DFT-r2SCAN predicts that the silicon-nitrogen pair (Si_Hf–N_O) in m-HfO2 (q = +3, 3-fold coordinated O site, host O–Hf bond lengths 2.04–2.14 Å) has an average partial charge from Bader analysis of 2 oxygen atoms 3.4 Å away from the defect center of -1.32 e, a net atomic charge from Bader analysis for one Hf atom 3.5 Å from the center of the defect of 2.63 e, a net atomic charge from Bader analysis for one O atom 3.5 Å from the center of the defect of -1.36 e, a net atomic charge from Bader analysis for one O atom 4.1 Å from the center of the defect of -1.30 e and a net atomic charge from Bader analysis for one O atom 5.4 Å from the center of the defect of -1.32 e.
LAK on r2SCAN geometries gives an O atom (bonded to 2 Ga and 1 Zn; 2.86 Å from the defect) at interstitial H (charge -1; as H on metal; nearest metals In at 1.8 Å, In at 2.0 Å, Ga at 2.7 Å, Zn at 2.7 Å and Zn at 3.0 Å) in InGaZnO4 (amorphous) (remark: such values missed their lab check; a learned potential made the glass; usually not the lowest form at this charge; includes a lasting rearrangement of the glass) a ¹⁷O quadrupole coupling constant (C_Q) of 3.97 MHz.
RPBE//rev-vdW-DF2 predicts that the reaction Mo((CH3)3CN)2(N(CH3)2)2(g) → Mo(s) + 2 CH3C(CH2)CH3(g) + 2 CH3NCH2(g) + 2 H2(g) + N2(g) (remark: this method missed its lab check, putting depositions too far uphill) has an electronic contribution to the reaction energy of 2.61 eV, a Gibbs free energy of reaction at 200 °C and 1 bar partial pressure of each gas of -2.39 eV, a Gibbs free energy of reaction at 300 °C and 1 bar partial pressure of each gas of -3.27 eV and a Gibbs free energy of reaction at 400 °C and 1 bar partial pressure of each gas of -4.16 eV.
CCSD(T)//ωB97X-D3(BJ) gives the gas-phase dissociation ZnEt(OH) → Zn(OH) + C2H5 (remark: not checked against measurements) a bond dissociation energy (BDE) at 0 K of 3.12 eV.
DFT-r2SCAN predicts that an O atom (bonded to 3 In; 2.75 Å from the defect) at interstitial H (charge -1; as H on metal; nearest metals In at 1.8 Å, Zn at 1.8 Å, In at 2.8 Å, Zn at 2.8 Å and Zn at 3.0 Å) in amorphous In-Ga-Zn oxide (In:Ga:Zn = 3:1:2) (remark: not checked against measurements; a learned potential made the glass; usually not the lowest form at this charge; includes a lasting rearrangement of the glass; without the cell's charged background, about 0.2 eV higher per unit of positive charge; with the core hole its sign may differ) has an initial-state O 1s core-level binding energy shift relative to the O average in the defect-free film of -0.44 eV and an O 1s binding energy shift without final-state effects, relative to the same atom in the absence of the defect of 0.02 eV.
DFT-HSE06 predicts that GaN (wurtzite), Be content 12.5% and Sn content 12.5% of cation sites (zero external stress, random alloy modelled by one Ga36Be6Sn6N48 SQS) (remark: not checked against measurements) has a lattice parameter a of 3.184 Å and a lattice constant c of 5.159 Å.
DFT-r2SCAN predicts that a carbon self-interstitial in 4H-SiC (4H polytype, charge -2, C1 symmetry, atom: the defect's C, with 1 C and 3 Si as neighbours) has a highest single-atom vibrational wavenumber with all other atoms frozen of 1156 1/cm, an Einstein wavenumber along the intermediate principal axis (all other atoms fixed) of 792 1/cm and a single-atom vibrational frequency in the softest direction with all other atoms frozen of 413 1/cm.
r2SCAN (VASP) gives Sc_Si at the (111) intrinsic stacking fault in Si [#227] (-1 charge state, referenced to the corresponding site in the bulk) (remark: not checked against measurements) a site energy at 0.4 Å from the fault center (hexagonal stacking) of -0.160 eV, a site energy at 2.8 Å from the fault center (hexagonal stacking) of -0.052 eV, a site energy at 3.6 Å from the fault center (cubic stacking) of -0.102 eV, a site energy at 5.9 Å from the fault center (cubic stacking) of 0.025 eV and a site energy at 9.8 Å from the fault center (cubic stacking) of -0.004 eV.